First-principles data

Cr4MgSe8 (R3m)
functional: DFT (LDA)
net magnetic moment: 0.8 μB/atom

Fe2BaN2O8 (P1)
functional: DFT (r2SCAN)
net magnetic moment: 0.6 μB/atom

Ga9NiMg3Si5 (P-62m)
functional: DFT (PBE)
net magnetic moment: 0.0 μB/atom

ReFe6Ba4O16 (C2)
functional: PBE+U
net magnetic moment: 0.0 μB/atom

Hg2CuTi-type CoTi2Si
functional: WC
net magnetic moment: 0.7 μB/atom

MoCo2 (Fd-3m)
functional: r2SCAN+rVV10
net magnetic moment: 1.3 μB/atom

Cr2Tl2Na4O7 (P2/c)
functional: DFT (r2SCAN)
net magnetic moment: 0.3 μB/atom

MnMoP2 (P-3m1), lattice parameters set to CrMnP2 values
functional: DFT (PBEsol)
net magnetic moment: 0.3 μB/atom

SnMnIn2Te4 (I-42m), (001) plane strained biaxially by -1.6%
functional: DFT (PBE)
net magnetic moment: 0.0 μB/atom

PtCo (Pm-3m), pressure: 4 GPa
functional: WC
net magnetic moment: 1.1 μB/atom
measured: PtCo (tetragonal, P4/mmm) at ambient pressure: saturation moment per atom = 1.18 μB

VO2 (Pnma), [100]–[001] shear strain: +5.4%
functional: DFT (PBEsol)
net magnetic moment: 0.3 μB/atom

MnS (P63/mmc), [1-100]–[0001] shear strain: +3.38%
functional: DFT (PBE)
net magnetic moment: 0.0 μB/atom

CoCd2MgO4 (Cm)
functional: DFT (r2SCAN)
net magnetic moment: 0.0 μB/atom

VHfN2 (P-3m1)
functional: AM05
net magnetic moment: 0.2 μB/atom

WRuO5 (I4mm)
functional: DFT (PBEsol)
net magnetic moment: 0.1 μB/atom

MnCrSrO4 (Pmmn)
functional: DFT (r2SCAN)
net magnetic moment: 0.0 μB/atom

PdPtFe2 (P4/mmm)
functional: DFT (PBEsol)
net magnetic moment: 1.7 μB/atom

Na6MnTe4 (P63mc), spins ferromagnetic
functional: PBEsol+U
net magnetic moment: 0.5 μB/atom

Sr2NiMoO6 (I4/m)
functional: hybrid DFT (HSE06)
net magnetic moment: 0.2 μB/atom

body-centered cubic Ir
functional: vdW-DF
net magnetic moment: 0.6 μB/atom

TaPb2FeO6 (Fm-3m), +2% equibiaxial strain in (111), other strain components zero
functional: WC
remark: doubtful
net magnetic moment: 0.5 μB/atom

VHfCa2O6 (P4/mmm)
functional: DFT (PBEsol)
remark: doubtful
net magnetic moment: 0.1 μB/atom

NiBr2 (R-3m)
functional: rev-vdW-DF2
net magnetic moment: 0.0 μB/atom

Ru2Co2Cu3Al7 (P4mm), +2.4% biaxial strain in the (001) plane, other dimensions held
functional: DFT (PBE)
net magnetic moment: 0.0 μB/atom